DFT results

## MgNi4O8 (R3m), double counting: following, bands: r2scan, kelvin: 600, wavelength: 633
r²SCAN+DMFT at 600 K with no U on the anions results
remark: as a metal, which may be false
paramagnetic-phase gap from DMFT optics: 0.0 eV
R(633 nm) from DMFT: 34 %
DMFT absorption coefficient at 633 nm: 17.6 per μm
optical spectral weight ratio SW_DMFT/SW_band (0.5 eV cutoff): 29 %
fraction of incident solar energy absorbed by the flat metal surface in DMFT: 70 %
T_vis of a 10 nm metal film from DMFT: 41 %

## orthorhombic lanthanum iron oxide, double counting: following, bands: pbesol, kelvin: 600, wavelength: 633
PBEsol+DMFT at 600 K with no U on the anions results
paramagnetic-phase gap from DMFT optics: 2.0 eV
R(633 nm) from DMFT: 16 %
DMFT absorption coefficient at 633 nm: 0.1 per μm
DMFT absorption onset (α = 5 μm⁻¹) in the insulating state: 3.2 eV
DMFT-calculated solar absorptivity at a film thickness of 200 nm: 10.4 %

## iron vanadium oxide FeV2O6 (C2/m), double counting: following, bands: pbesol, kelvin: 600, wavelength: 633
PBEsol+DMFT at 600 K with no U on the anions results
paramagnetic-phase gap from DMFT optics: 0.9 eV
R(633 nm) from DMFT: 25 %
DMFT absorption coefficient at 633 nm: 8.7 per μm
DMFT absorption onset (α = 5 μm⁻¹) in the insulating state: 1.7 eV
fraction of incident solar energy absorbed by the 200 nm insulating layer in DMFT: 63 %